crystal  space group  system  method  result
tetragonal gadolinium cobalt phosphide (GdCoP$_{2}$)  P4/nmm  (001) facet  RPBE  adsorption energy of C by RPBE 3.74 eV; adsorption energy of CH3 by RPBE 1.39 eV; adsorption energy of C less that of CH3 by RPBE 2.36 eV
orthorhombic thorium iridium boride (ThIr$_{2}$B$_{2}$)  Fddd  (111) facet  RPBE  adsorption energy of C by RPBE 2.10 eV
rhombohedral protactinium platinum boride (PaPt$_{6}$B$_{2}$)  R$\bar{3}$m  (0001) facet  RPBE  adsorption energy of C by RPBE 3.79 eV; adsorption energy of CH3 by RPBE 0.73 eV; adsorption energy of C less that of CH3 by RPBE 3.06 eV
tetragonal thorium manganese germanide (ThMn$_{2}$Ge$_{2}$)  I4/mmm  (001) facet  RPBE  adsorption energy of C by RPBE 2.39 eV
TmNi2P2  I4/mmm  (103) surface  RPBE  adsorption energy of C by RPBE 3.20 eV; adsorption energy of CH3 by RPBE 1.04 eV; adsorption energy of C less that of CH3 by RPBE 2.16 eV
RhCu6Au  Cmcm  (021) surface  RPBE  adsorption energy of C by RPBE 2.55 eV
orthorhombic thorium nickel antimonide (ThNiSb)  Pnma  (101) facet  RPBE  adsorption energy of C by RPBE 2.09 eV
orthorhombic dysprosium nickel boride (Dy$_{2}$Ni$_{3}$B$_{6}$)  Cmmm  (221) facet  RPBE  adsorption energy of C by RPBE 1.57 eV; adsorption energy of O by RPBE -1.20 eV; adsorption energy of C less that of O by RPBE 2.77 eV
YRhP  P213  (110) surface  RPBE  adsorption energy of C by RPBE 2.47 eV
hexagonal scandium nickel phosphide (ScNiP)  P6$_{3}$/mmc  (10$\bar{1}$2) facet  RPBE  adsorption energy of C by RPBE 1.95 eV
orthorhombic gadolinium nickel germanide (GdNiGe)  Pnma  (011) facet  RPBE  adsorption energy of C by RPBE 2.91 eV
hexagonal intermetallic LaPd$_{2}$Al$_{3}$  P6/mmm  (10$\bar{1}$0) facet  RPBE  adsorption energy of C by RPBE 2.21 eV